{"compound": "ScFeB4", "space_group": "Pbam", "system": "point defect P_{i}", "method": "r2SCAN meta-GGA", "change of the cell's net moment with one P atom added [μB]": 3.72}
{"compound": "Zr3C2N", "space_group": "P-3m1", "system": "point defect P_{i}", "method": "r2SCAN meta-GGA", "change of the cell's net moment with one P atom added [μB]": 0.00}
{"compound": "ZnBeGe2N4", "space_group": "I-4", "system": "interstitial P", "method": "r2SCAN meta-GGA", "change of the cell's net moment with one P atom added [μB]": 1}
{"compound": "Ti3Ga2N", "space_group": "P4132", "system": "point defect P_{i}", "method": "r2SCAN meta-GGA", "change of the cell's net moment with one P atom added [μB]": 0.00}